First-principles data

We ran mBEEF on a neutral Y-on-Al antisite (11-fold site) in YRhAl5 (P4/mmm) (56-atom cell, from the pure elements) (remark: doubtful: it includes the strain energy of another functional's geometry) and found that its ΔE$_{f}$ is 1.39 eV.

When a neutral vacancy on the boron sublattice in Ga$_{4}$BAs$_{5}$ (R3m, No. 160) (40-atom supercell, referenced to the pure elements) is calculated with r2SCAN meta-GGA (remark: doubtful), the ΔE$_{f}$ is 0.57 eV.

We ran DFT-LDA on a neutral vacancy on the arsenic sublattice (site 4 of 4) in In$_{3}$Ga$_{3}$P$_{2}$As$_{4}$ (P1, No. 1) (24-atom supercell, referenced to the pure elements) (remark: doubtful: it includes the strain energy of another functional's geometry) and found that its ΔE$_{f}$ is 2.60 eV.

When a neutral N vacancy in LaPdGaN (P4/nmm) (32-atom cell, from the pure elements) is calculated with SevenNet-l3i5 (machine-learned potential), the ΔE$_{f}$ is 1.81 eV.

We ran rMS-RPBEl on a neutral vacancy on the oxygen sublattice (next to 1 Li and 1 Ta) in LiBa$_{3}$Ta$_{2}$O$_{9}$ (P$\bar{3}$m1, No. 164) (30-atom supercell, referenced to the pure elements) (remark: doubtful: it includes the strain energy of another functional's geometry) and found that its ΔE$_{f}$ is -0.59 eV.

When a neutral vacancy on the aluminum sublattice in TaPtAl (F$\bar{4}$3m, No. 216) (24-atom supercell, referenced to the pure elements) is calculated with optB86b-vdW (remark: doubtful: it includes the strain energy of another functional's geometry), the ΔE$_{f}$ is 4.11 eV.

When a neutral tellurium antisite on the germanium site (site 1 of 5) in SnGe$_{7}$Te$_{8}$ (Pm, No. 6) (32-atom supercell, referenced to the pure elements) is calculated with r2SCAN meta-GGA (remark: doubtful), the ΔE$_{f}$ is 0.64 eV.

We ran r2SCAN meta-GGA on a neutral Sc vacancy (site 1 of 3) in MgSc6HfN8 (C2/m) (48-atom cell, from the pure elements) and found that its ΔE$_{f}$ is 9.85 eV.

When a neutral Nb-on-Mo antisite in NbMo2Si6 (C222) (36-atom cell, from the pure elements) is calculated with r2SCAN meta-GGA, the ΔE$_{f}$ is -0.28 eV.

When a neutral nitrogen antisite on the phosphorus site in InB$_{4}$N$_{4}$P (R3m, No. 160) (40-atom supercell, referenced to the pure elements) is calculated with r2SCAN meta-GGA, the ΔE$_{f}$ is -1.46 eV.

We ran BLYP on a neutral lutetium antisite on the iridium site in Lu$_{2}$Ir$_{2}$O$_{7}$ (Fd$\bar{3}$m, No. 227) (44-atom supercell, referenced to the pure elements) (remark: doubtful: it includes the strain energy of another functional's geometry) and found that its ΔE$_{f}$ is -5.44 eV.

We ran MACE-MPA-0 (machine-learned potential) on a neutral oxygen interstitial in Ba$_{8}$RhPt$_{3}$ (R$\bar{3}$m, No. 166) (24-atom supercell, referenced to the pure elements) and found that its ΔE$_{f}$ is -3.85 eV.

When a neutral vacancy on the zinc sublattice (site 1 of 2) in Cd$_{3}$Hg$_{3}$Zn$_{2}$Se$_{8}$ (Cmm2, No. 35) (32-atom supercell, referenced to the pure elements) is calculated with r2SCAN meta-GGA, the ΔE$_{f}$ is 3.36 eV.

We ran optB86b-vdW on a neutral P vacancy (site 3 of 4) in Ga5AlP6 (Pmm2) (24-atom cell, from the pure elements) (remark: doubtful: it includes the strain energy of another functional's geometry) and found that its ΔE$_{f}$ is 3.28 eV.

When a neutral tin antisite on the rhodium site (site 3 of 3) in La$_{2}$Rh$_{4}$CuSn$_{3}$ (P$\bar{4}$m2, No. 115) (30-atom supercell, referenced to the pure elements) is calculated with r2SCAN meta-GGA, the ΔE$_{f}$ is 0.76 eV.

We ran MS-PBEl on a neutral nitrogen interstitial in Y$_{6}$Sb$_{5}$Se (C2/m, No. 12) (36-atom supercell, referenced to the pure elements) (remark: doubtful: it includes the strain energy of another functional's geometry) and found that its ΔE$_{f}$ is 0.46 eV.

When a neutral Ge-on-Si antisite (site 1 of 4) in Si8C7Ge (Amm2) (32-atom cell, from the pure elements) is calculated with DFT (PBEsol), the ΔE$_{f}$ is 0.95 eV.

When a neutral In vacancy in InSnI3 (R-3) (30-atom cell, from the pure elements) is calculated with DFT-LDA (remark: doubtful: it relaxed to a cell whose proportions differ from the given one's by over 8%), the ΔE$_{f}$ is 0.84 eV.

When a neutral hydrogen interstitial in CaZrN$_{2}$ (R$\bar{3}$m, No. 166) (28-atom supercell, referenced to the pure elements) is calculated with DFT (PBEsol), the ΔE$_{f}$ is 0.47 eV.

We ran HSE06 hybrid DFT on a neutral C vacancy (site 4 of 5) in Ti3TaWC5 (R3m) (40-atom cell, from the pure elements) (remark: doubtful: it includes the strain energy of another functional's geometry) and found that its ΔE$_{f}$ is -0.13 eV.

When a neutral vacancy on the lead sublattice (site 2 of 4) in Pb$_{4}$Sn$_{2}$Se$_{5}$Te (P3m1, No. 156) (36-atom supercell, referenced to the pure elements) is calculated with SCAN (remark: doubtful: it includes the strain energy of another functional's geometry), the ΔE$_{f}$ is 1.52 eV.

When a neutral Au interstitial in AuCu2GaTe4 (I-42m) (32-atom cell, from the pure elements) is calculated with r2SCAN meta-GGA, the ΔE$_{f}$ is 0.35 eV.

We ran r2SCAN meta-GGA on a neutral aluminum antisite on the iron site (next to 4 Al, 3 Co and 7 Fe) in Fe$_{4}$CoAl$_{2}$ (R$\bar{3}$m, No. 166) (28-atom supercell, referenced to the pure elements) (remark: doubtful) and found that its ΔE$_{f}$ is -0.19 eV.

When a neutral Cd vacancy (site 1 of 3) in Cd6SSe2Te3 (P-4m2) (24-atom cell, from the pure elements) is calculated with TPSS (remark: doubtful: it includes the strain energy of another functional's geometry), the ΔE$_{f}$ is 2.14 eV.

We ran SOGGA on a neutral argon interstitial in K$_{3}$BP$_{2}$ (C2/c, No. 15) (24-atom supercell, referenced to the pure elements) (remark: doubtful: it includes the strain energy of another functional's geometry) and found that its ΔE$_{f}$ is 0.87 eV.

We ran SevenNet-0 (machine-learned potential) on a neutral Sn vacancy (site 2 of 2) in SnSi3 (P1) (32-atom cell, Sn-rich) and found that its ΔE$_{f}$ is 2.05 eV.

When a neutral vacancy on the lithium sublattice in Li$_{2}$HfBr$_{6}$ (P$\bar{3}$1m, No. 162) (27-atom supercell, referenced to the pure elements) is calculated with optB88-vdW (remark: doubtful: it includes the strain energy of another functional's geometry), the ΔE$_{f}$ is 4.12 eV.

We ran r2SCAN meta-GGA on a neutral vacancy on the gallium sublattice (8-fold site) in CaRhGa$_{3}$ (I4mm, No. 107) (25-atom supercell, referenced to the pure elements) and found that its ΔE$_{f}$ is 1.75 eV.

When a neutral vacancy on the cadmium sublattice (site 4 of 5) in Cd$_{5}$ZnSe$_{4}$Te$_{2}$ (Cm, No. 8) (36-atom supercell, referenced to the pure elements) is calculated with DFT (PBEsol), the ΔE$_{f}$ is 2.87 eV.

We ran HSE06 hybrid DFT on a neutral Cu interstitial in Ag7Cu (I4/mmm) (32-atom cell, Ag-rich) (remark: doubtful: it includes the strain energy of another functional's geometry) and found that its ΔE$_{f}$ is 1.88 eV.

When a neutral vacancy on the lanthanum sublattice (site 1 of 2) in La$_{6}$CO$_{5}$ (C2/m, No. 12) (36-atom supercell, referenced to the pure elements) is calculated with r2SCAN meta-GGA, the ΔE$_{f}$ is 2.43 eV.

We ran HSE06 hybrid DFT on a neutral P vacancy (site 3 of 3) in Ga2Al2P3As (Pm) (32-atom cell, from the pure elements) (remark: doubtful: it includes the strain energy of another functional's geometry) and found that its ΔE$_{f}$ is 4.30 eV.